{"formula": "WRu3", "sg": "Pm-3m", "xc": "DFT-r2SCAN", "lattice constant a [Å]": 3.833, "density [g/cm³]": 14.36, "mean distance to the nearest neighbour [Å]": 2.710}
{"formula": "ordered Rb2S0.5Se0.5", "sg": "P4/mmm", "xc": "DFT-r2SCAN", "lowest optical phonon at the zone centre (negative if imaginary) [cm⁻¹]": 50.43, "mean lattice thermal conductivity at 300 K [W/(m K)]": 1.921, "lattice thermal conductivity across the c axis at 300 K [W/(m K)]": 1.979, "lattice thermal conductivity along the c axis at 300 K [W/(m K)]": 1.805, "mean lattice thermal conductivity at 300 K with a single isotope of each element [W/(m K)]": 1.930}
{"formula": "Hf2PdNi3Al2", "sg": "P-4m2", "xc": "DFT-r2SCAN", "volume [Å³ per atom]": 14.5}
{"formula": "In2AlGaB2P6", "sg": "P1", "xc": "PET-OMat-S (machine-learned potential)", "energy of formation [eV per atom]": -0.21}